| Compound | Space group | System | Theory | Dopant acceptor level above the valence-band top [eV] | Defect's deepest level, from the nearer band edge [eV] |
|---|---|---|---|---|---|
| cubic Ba2GaNbO6 | Fm-3m | K_Ba center | r²SCAN, against HSE06's band edges | 0.51 | 0.51 |
| hexagonal Ca3(BO3)P | P6_3/mmc | N_O center | r²SCAN, against HSE06's band edges | 1.10 | 1.10 |
| rhombohedral Bi4Sb3Br21 | R-3 | Pb_Bi center | r²SCAN+rVV10, against HSE06's band edges | 0.87 | 0.87 |
| monoclinic K2PbSnI2Cl4 | P2_1/c | S_Cl center | r²SCAN+rVV10, against HSE06's band edges | 0.42 | 0.42 |